Formula  Space group  Case  Theory  Remark  Result
gas-phase reaction SiCl3(CH2CH2CH3) + cyclo[OSiH2OSiH2] → SiCl2(CH2CH2CH3)(OSiH2OSiH2Cl)  -  second reactant: a molecular model of a siloxane ring of two Si; surface modeled: silica  PBE0-D3(BJ)//ωB97X-D3(BJ)  not checked against measurements  ΔH‡(298 K) relative to separated reactants on the singlet surface 29.5 kJ/mol
Al-terminated Al3Ta(110) surface with adsorbed Al(CH3CH(CH2)CH3)Cl  -  -  rev-vdW-DF2  -  shortest Al–Ta bond length between adsorbate and surface 2.69 angstrom; nearest-neighbor distance from adsorbate Al to surface Al 2.85 angstrom; shortest Cl–Al bond length between adsorbate and surface 2.43 angstrom; adsorbate Al–C bond length 1.99 angstrom; longest carbon-carbon bond length in the adsorbate 1.54 angstrom; adsorbate Al–Cl bond length 2.34 angstrom
RuAl  Pm-3m  He trapped at a vacancy of Al, He next to 7 Al and 7 Ru, one Ru atom moved from its own site to a site of Al  DFT (r2SCAN)  rough, from a coarse k-mesh  defect relaxation volume 2.4 Å3
zinc-blende gallium monoarsenide  -  point defect P_{Ga}, charge +1, spin 1/2, about C3v symmetry, nucleus: As with 1 P at 2.42 Å and 3 Ga at 2.50 Å, 3.96 Å from the atom with the most spin  hybrid DFT (HSE06)  rough, as it's sensitive to the k-mesh; the isotropic part lacks core polarization; in a test radical the isotropic part was over 25% off the all-electron value  isotropic hyperfine coupling to arsenic-75 57.9 MHz; ⁷⁵As anisotropic HFCC (A∥ − A_iso)/2 27.6 MHz
diamond cubic Si  Fd-3m  Au on Si's site next to interstitial F, net spin 0 μB at charge +2 and 1 μB at charge +1  hybrid DFT (HSE06)  it has rearranged away from the named sites; such values missed their lab check  0 K emission peak width (FWHM) for capture of a CBM electron by the +2 charge state 0.08 eV
Al(CH2CHCH2)Cl2* → AlCl2* + CH2CHCH2* on Al/Co-terminated CoAl(110)  -  -  harmonic transition-state theory on r2SCAN+rVV10//rev-vdW-DF2  the same calculation in rev-vdW-DF2 missed its lab check on barriers; the saddle has no imaginary mode on a rigid slab; the slab's lower magnetic state isn't used  base-10 logarithm of the forward reaction rate constant in s⁻¹ at 200 °C 12.3; base-10 logarithm of the forward reaction rate constant in s⁻¹ at 300 °C 12.4; base-10 logarithm of the forward reaction rate constant in s⁻¹ at 400 °C 12.4; log10(k_rev/s⁻¹) at 300 °C, per site at unit coverages 10.0; log10 of the reaction probability per incident gas molecule at 300 °C 0.0
pristine ruthenium (0001) substrate  -  O atom (bonded to H and C, and to Ru of the surface) of intact adsorbed CF3COOH, coverage 0.99 per nm²  r2SCAN+rVV10  -  oxygen–hydrogen bond length 0.97 angstrom; oxygen–carbon bond length 1.49 angstrom; O–Ru bond length to the surface 2.20 angstrom; z coordinate relative to the highest non-hydrogen atom of the slab without adsorbate 2.1 angstrom
W in place of Hf at the 180° domain wall on (010) in polar orthorhombic (Pca21) Hf0.5Zr0.5O2  -  with the tetragonal pattern kept and the polar layers in register, cations ordered in planes that alternate along c, charge +2, defect at (0, 0, 0) of the non-polar parent's cell, one defect per 53 Å² of wall, wall moving with oxygen staying in its cation tetrahedron  LDA on r2SCAN+rVV10 geometries  not checked against measurements  DW migration barrier, defect-free, same wall area 0.080 eV
*CF3C(O)2CHC(O)CF2O → *CF2C(O)CHC(CF3)(O)O + *O over Cu(111)  -  -  r2SCAN+rVV10//rev-vdW-DF2  not checked against measurements  reaction energy E_rxn, non-interacting separate adsorbates 1.13 eV
fragmentation of an isolated ZnCl2(C2H4) molecule into ZnCl2⁻ and C2H4 upon electron attachment  -  -  ωB97M-V//ωB97X-D3(BJ)  not checked against measurements  E_th (thermochemical, 0 K) -0.77 eV
MIM capacitor of t-phase (P42/nmc) HfO2 (100) with its Ti-terminated TiN(111) top and bottom electrodes shorted  -  8 cation planes thick, clamped to the polar phase's lattice, pseudocubic indices, fourfold axis in the plane along the polar phase's long axis, rock-salt TiN strained to fit the film, abrupt single-domain model  r2SCAN+rVV10  not checked against measurements  energy measured from that of the same MIM capacitor with a polar film 48 meV per formula unit; part of the energy relative to the polar capacitor that comes from the two interfaces and the field -0.41 J/m²
Ag  Fm-3m  H migration by the interstitial mechanism, no tunneling, under 1 bar of H2, as if the solution stayed dilute and no compound formed  r2SCAN + harmonic transition-state theory  this method missed its lab check on activation energies  log₁₀[Φ/(atoms m⁻¹ s⁻¹)] at 100 °C 7.4; log₁₀[Φ/(atoms m⁻¹ s⁻¹)] at 400 °C 12.8; log₁₀[Φ/(atoms m⁻¹ s⁻¹)] at 800 °C 15.3
the reaction Ni(tmeda)Cl2* + Si* → Ni(tmeda)Cl* + SiCl* on Ni-terminated δ-Ni2Si(100) (axes b < a < c)  -  tmeda: tetramethylethylenediamine  rev-vdW-DF2  the surface itself rearranges  Ni–Cl distance in the transition state, breaking bond 2.81 angstrom; forming Cl-Si bond distance at the TS 2.34 angstrom; magnitude of the TS imaginary frequency with the slab atoms held fixed 37 cm⁻¹; q_Bader(ads) at the TS 0.03 e; change in forward activation energy on including zero-point energy -0.05 eV
copper dialuminide  I4/mcm  unsupported 2.9-nm-thick nanosheet with (100) faces, made, 29 atomic layers, both faces Al-terminated and cut 1.09 Å above the next Al layer, 300 K, current along [010]  PBEsol on rescaled r2SCAN geometries  not checked against measurements  ballistic conductance divided by width (G_b/W) 28.3 G₀/nm; ballistic conductance per unit cross-sectional area 0.756 ×10¹⁵ S/m²; ballistic G/A as a fraction of the bulk value 0.792; CRTA conductivity divided by the bulk value at identical τ 0.662
a regular Si-Si bond with added F near the interface of SiO2 on Si(001)  -  0.2 Å into the amorphous SiO2 from interface 2  TASK  one site in one model; shallow levels aren't counted; the passivant doesn't stay bonded at the defect  q(E_F = E_VBM), Si 1 e; charge state of lowest formation energy at the Si conduction band minimum -1 e
ZnMe2 adsorbed on fluorinated monoclinic HfO2(-111), with 18.3 F per nm²  -  coverage 0.76 per nm², intact  r2SCAN+rVV10  the surface is metastable, as it has a lower form  total Bader charge summed over the adsorbate atoms, net of nuclear charge 0.04 e; change in vacuum level on adsorption -0.08 eV
interstitial C atom beneath the tetragonal WSi2(112) surface with Si termination  -  1.2 C atoms/nm², most stable site up to 2.15 Å deep  rev-vdW-DF2  this method missed its lab check on pure metals  absorption energy (μ_C = E(CH4) − 2 E(H2), gas-phase references, exothermic negative) 2.85 eV; ΔE relative to on-surface C 0.71 eV
F at an interstitial site in amorphous In-Zn oxide (In:Zn = 1:2 at. ratio)  -  at a site where it rests at charge -1 as a fluoride ion, with F bonded to Zn at 2.19 Å, In at 2.29 Å, Zn at 2.37 Å, In at 2.50 Å, In at 2.56 Å, Fermi level at the conduction band minimum, against ½F2  hybrid DFT (HSE06)  a learned potential made the glass; not checked against measurements; one site in one model  formation energy in charge state -1 -2.86 eV
gaseous SbCl2(OMe)  -  name: dichloro(methoxo)antimony  binary-encounter-Bethe (BEB) theory on Hartree-Fock orbitals with an ωB97M-V threshold  not checked against measurements  total electron-impact ionization cross section Q_ion(12 eV) 0.209 Å²; total electron-impact ionization cross section Q_ion(15 eV) 1.62 Å²; total electron-impact ionization cross section Q_ion(20 eV) 4.80 Å²; total electron-impact ionization cross section Q_ion(30 eV) 9.36 Å²; total electron-impact ionization cross section Q_ion(50 eV) 13.1 Å²; total electron-impact ionization cross section Q_ion(70 eV) 13.9 Å²
oxygen vacancy near the a-HfO2/a-In2O3 interface  -  1.6 Å into the amorphous In2O3 from interface 2, at a site bonded to 4 In  HISS  one site in one model; shallow levels aren't counted; a nearby site is lower; a lower state of another sort isn't counted; a lower structure may be missing  Fermi-level-independent charge state in the band gap of amorphous In2O3 2 e
Rh(cyclo[CCH2CH2CHCHCH2CH2CH])(EtCp) adsorbed on Rh(211)  -  -  RPBE//rev-vdW-DF2  the same calculation in rev-vdW-DF2 missed its lab check  ΔE_f (vs. Rh(s), CH4(g), H2(g)) 16.93 eV
interstitial Mo in amorphous TaB2  -  relaxed from the largest voids, mean over sites  PBEsol on r2SCAN geometries  not checked against measurements; a learned potential made the glass  insertion energy relative to bulk Mo 0.12 eV
SiO2 (amorphous, 4.1 surface F per nm²)  -  surface Si atom (bonded to 3 O, and to O of the adsorbate; 3.3 Å below the adsorbate-free surface's top heavy atom) beside reacted Hf(OMe)4 (split into C3H9HfO3 (on O) and CH3O (on Si)), coverage 0.69 per nm²  r2SCAN ΔSCF on r2SCAN+rVV10 geometries  its lab check passed, but had no case like this; one small patch, and a learned potential made the glass; the surface is metastable, as it has a lower form; other products may be lower  Si 2p3/2 XPS binding energy referred to the vacuum level of the surface before adsorption and calibrated to a single measured peak 109.21 eV; Si 2p3/2 core-level shift with respect to the substrate line -0.30 eV; initial-state Si 2p3/2 chemical shift referenced to the substrate signal -0.18 eV; Si 2p3/2 XPS shift due to final-state effects, measured from the substrate's own peak -0.12 eV
amorphous InGaZnO4  -  Ga atom (bonded to 4 O; 2.85 Å from the defect) at an O vacancy holding one H (charge +1; as H on metal; the missing O was bonded to 1 In and 2 Zn; nearest metals Zn at 2.0 Å, In at 2.1 Å, Zn at 2.3 Å, Ga at 2.8 Å and Ga at 3.0 Å)  DFT (r2SCAN)  not checked against measurements; a learned potential made the glass; without the cell's charged background, about 0.2 eV higher per unit of positive charge; with the core hole its sign may differ  initial-state Ga 1s core-level binding energy shift relative to the Ga average in the defect-free film 0.12 eV; initial-state Ga 1s core-level binding energy shift relative to the same atom in the defect-free structure 0.11 eV
isolated slab with 3 metal-atom layers built from bulk non-polar Pbcn Hf0.5Zr0.5O2 in the (111) orientation  -  indexed on a 4.9 × 5.7 × 5.2 Å cell, Hf and Zr in alternate planes, bare  LDA on r2SCAN+rVV10 geometries  not checked against measurements  E_rel of the parent crystal (reference: bulk monoclinic P21/c) 194.4 meV per cation
gas-phase dissociation Sc(OMe)⁺ → Sc⁺ + OCH3  -  -  ωB97M-V//ωB97X-D3(BJ)  not checked against measurements; unsure, as CCSD(T) disagrees  ΔE_diss(0 K) 4.69 eV
exchange reaction MoF5(g) + Si2H6(g) → MoHF4(g) + SiH3SiH2F(g)  -  -  ωB97X-D3(BJ)  -  entropy of reaction at 298 K and 1 bar 13.3 J/(mol K); ZPE contribution to the enthalpy of reaction 2.5 kJ/mol
F-terminated α-Al2O3(0001) (15.3 F/nm²)  -  reaction Al* + 3 F* + 2 HCOOH(g) → Al vacancy + AlF(HCOO)2(g) + 2 HF(g) at a top Al atom (originally bonded to 3 O and 3 F), 1.37 nm² cell  RPBE//r2SCAN+rVV10  r2SCAN+rVV10 missed its lab check on which materials etch  net reaction energy per atom removed 2.56 eV
Sc-doped wurtzite AlN with Sc on 50% of cation sites  -  (0001) film at 0% biaxial strain, one quasi-random Al24Sc24N48 cell  DFT (r2SCAN)  the same calculation in HSE06 missed its lab check  theoretical energy gap (counting any defect levels) 3.04 eV
amorphous mixed oxide of indium, gallium and zinc in the atomic proportions 1:3:2  -  O atom (bonded to 1 In and 2 Ga; to 1 In, 1 Ga and 1 Zn without the defect; 3.45 Å from the defect) at an O vacancy (charge 0; the missing O was bonded to 3 Ga; nearest metals Ga at 1.4 Å, Ga at 1.6 Å, Ga at 3.3 Å, Zn at 3.3 Å and Zn at 3.3 Å)  LAK on r2SCAN geometries  such values missed their lab check; a learned potential made the glass  ¹⁷O quadrupole coupling constant (C_Q) 4.01 MHz
(Cp)* → CHCHCHCHCH* step on the Ni(111) surface  -  -  RPBE//rev-vdW-DF2  not checked against measurements  reaction energy E_rxn, non-interacting separate adsorbates 0.70 eV
L21 InZrAu2  -  r2SCAN structure  DFT (r2SCAN)  -  ρ₀ × λ, isotropic constant electron mean free path 14.6 ×10⁻¹⁶ Ω m²